First-principles data

amorphous InGaO_x (In/Ga = 1/5), O atom (bonded to 2 In and 1 Ga at 1.81 to 2.17 Å), defect-free, quenched sample 4 | r2SCAN with semicore states (remark: such values missed their lab check; a learned potential made the glass) | ¹⁷O C_Q 4.97 MHz
amorphous InZnO_x (In/Zn = 1/1), O atom (bonded to 3 In and 1 Zn; 3.59 Å from the defect) at an O vacancy holding one H (charge -1; as H on metal; the missing O was bonded to 1 In and 2 Zn; nearest metals Zn at 1.7 Å, Zn at 1.9 Å, In at 2.1 Å, Zn at 3.3 Å and Zn at 3.5 Å) | r2SCAN (remark: such values missed their lab check; a learned potential made the glass; it may ionize in a larger cell; metals trap two of the electrons, and in HSE06 such forms are almost never as stable as charge +1) | ¹⁷O C_Q -3.34 MHz | asymmetry parameter η of the electric field gradient tensor 0.53